[r2SCAN+rVV10] perovskite superlattice with CaTiO3 and CaZrO3 layered parallel to the (001) plane, bilayer period of 1 + 1 cation planes, mechanically free, symmetry P21 (remark: not checked against measurements): effective coordination number of Ti = 5.5, maximum displacement of titanium atoms from their ideal sites = 0.13 Å, mean Zr–X distance (X = bonded atom) = 2.080 Å, shortest nearest-neighbour bond length at Zr sites = 2.063 Å, effective coordination number of Zr = 6, maximum displacement of zirconium atoms from their ideal sites = 0.02 Å